Calculated properties

## reaction Sc(MeCp)3(g) + 1/2 Si2H6(g) → ScSi(s) + 3 cyclo[C(CH2)CHCHCHCH](g) + 3 H2(g)
r2SCAN+rVV10//rev-vdW-DF2 results
remark: this method missed its lab check, putting depositions too far uphill
electronic energy of reaction: 6.05 eV
thermodynamic driving force as ΔG of reaction at 200 °C, each gas at 1 bar: 2.61 eV
thermodynamic driving force as ΔG of reaction at 300 °C, each gas at 1 bar: 2.01 eV
thermodynamic driving force as ΔG of reaction at 400 °C, each gas at 1 bar: 1.41 eV

## the reaction Rh(EtCp)(cod)(g) + 30 HCOOH(g) → Rh(s) + 45 CO(g) + 51/2 H2(g) + 15 H2O(g), cod: 1,5-cyclooctadiene
optB88-vdW//rev-vdW-DF2 results
remark: this method missed its lab check, putting depositions too far uphill
electronic energy of reaction: 46.27 eV
thermodynamic driving force as ΔG of reaction at 200 °C, each gas at 1 bar: 1.40 eV
thermodynamic driving force as ΔG of reaction at 300 °C, each gas at 1 bar: -6.33 eV
thermodynamic driving force as ΔG of reaction at 400 °C, each gas at 1 bar: -14.08 eV

## net reaction Ir(CH2CHCH2)(CO)3 (gas) + 3 O2 (gas) ⟶ Ir (solid) + 3 CO2 (gas) + 3 CO (gas) + 5/2 H2 (gas)
RPBE//rev-vdW-DF2 results
remark: this method missed its lab check, putting depositions too far uphill
electronic energy of reaction: -9.88 eV
thermodynamic driving force as ΔG of reaction at 200 °C, each gas at 1 bar: -13.01 eV
thermodynamic driving force as ΔG of reaction at 300 °C, each gas at 1 bar: -13.56 eV
thermodynamic driving force as ΔG of reaction at 400 °C, each gas at 1 bar: -14.11 eV